compound, symmetry, case, theory, remark, result
an isolated pair of neutral Rb and Pd atoms, -, "lowest electronic state found, head-on collision, by centre-of-mass energy", scalar-relativistic CCSD(T), not checked against measurements, distance of closest approach at 1000 eV 0.665 angstrom; distance of closest approach at 3000 eV 0.4715 angstrom
H interstitial near the amorphous SiO₂/amorphous InGaZnO₄ interface, -, "host a-SiO₂, depth from interface 2: 0.3 Å, bonded neighbors: 1 O at q = +1, 1 In and 1 Zn at q = -1", HSE06, one site in one model; shallow levels aren't counted; its depth differs with its charge, stable charge q between the valence and conduction band edges of a-InGaZnO₄ 1 e
"Si-C bond breaking in the Si(OH)₃-CH(SiH₃)₂ model cluster for SiC or SiCO (etch species: OH⁻, solvent: water)", -, "3 additional explicit H₂O, etchant at 1 mol L⁻¹, associative reaction path", ωB97M-V/C-PCM//B3LYP-D4, this method missed its lab check; the change with temperature is unreliable, per-bond log10 TST rate (rate in s⁻¹) for 1 M etchant at T = 80 °C 2.3
YAG (YAG), -, "point defect Zn_Y, atoms exchanged with reservoirs of the pure elements", HSE06, a lower state may be missing; a hybrid suits this metal reservoir poorly; not checked against measurements, formation energy with the Fermi level at midgap 7.01 eV; ground-state defect charge for EF − EV = Eg/2 -1 e; defect formation energy of the +2 charge state for EF at the valence band edge 7.86 eV; defect formation energy of the +1 charge state for EF at the valence band edge 8.30 eV; defect formation energy of the 0 charge state for EF at the valence band edge 9.03 eV; defect formation energy of the -1 charge state for EF at the valence band edge 10.16 eV
gas-phase reaction MoCl(OH)4 → MoCl(OH)3 + OH, -, -, ωB97M(2)//PBE0-D3(BJ), not checked against measurements, "bond dissociation enthalpy, ΔH_298 319.1 kJ mol⁻¹"
"threefold-coordinated C atom with one dangling bond and three Si neighbours, near the interface between SiO₂ and the polar (0001) and (000-1) faces of 4H-SiC (model no. 4)", -, "0.8 Å into the 4H-SiC from interface 2, the C face, (000-1), of 4H-SiC against SiO2, total charge 0, reaction: C• + H2 → C-H + H", HSE06, one path at one site in one model; the products have a lower arrangement; this method missed its lab check, reverse activation energy 0.49 eV
isolated neutral Ti–Zr atom pair, -, "pair energy minus the sum of the isolated-atom energies, lowest state found", scalar-relativistic MP2, not checked against measurements, interaction potential at an internuclear distance of 0.8 Å 306.5 eV; interaction potential at an internuclear distance of 0.9 Å 183.7 eV; interaction potential at an internuclear distance of 1 Å 114.0 eV; interaction potential at an internuclear distance of 1.1 Å 69.97 eV; interaction potential at an internuclear distance of 1.2 Å 41.95 eV
HfCu2P2, P-3m1, r2SCAN structure, r2SCAN + SOC + Boltzmann transport with a constant relaxation time, the same calculation in r2SCAN missed its lab check on Hall coefficients for a constant mean free path; the mean Hall coefficient's sign depends on the scattering that is assumed, "ordinary Hall coefficient R0 at 295 K in a weak field parallel to a (negative for electron-like carriers) -6.55 ×10⁻¹⁰ m³/C; 295 K low-field ordinary Hall coefficient (B along c, electrons negative, holes positive) 21.7 ×10⁻¹⁰ m³/C; low-field ordinary Hall constant at 295 K, averaged over field directions (positive if hole-like) 2.88 ×10⁻¹⁰ m³/C"